First-principles data

formula	case	theory	remark	nearest-neighbor Co-Si distance (shortest) [Å]	minimum Co-Co distance [Å]	Bader charge on the cobalt solute [e]	GB expansion along the plane normal, referenced to the clean GB [Å]
Co substituting for Si at the Σ5 (310)[001] symmetric tilt grain boundary in fluorite CoSi2	1.12 solute atoms per nm²	r2SCAN	a lower structure may exist	2.26	2.51	-0.34	-0.04